First-principles data

monoclinic barium carbonate
functional: r2SCAN
ΔE_hull: 15 meV atom⁻¹
cohesive energy: 6.07 eV per atom
mass per unit volume: 4.18 g/cc
measured: BaCO3 (witherite, Pnma): density 4.3 g/cm³

triclinic MnGa2TeSe3 (P1)
functional: r²SCAN+rVV10
ΔE_hull: 15 meV atom⁻¹
cohesive energy: 3.56 eV per atom
mass per unit volume: 5.05 g/cc
formation energy with SOC: -0.676 eV per atom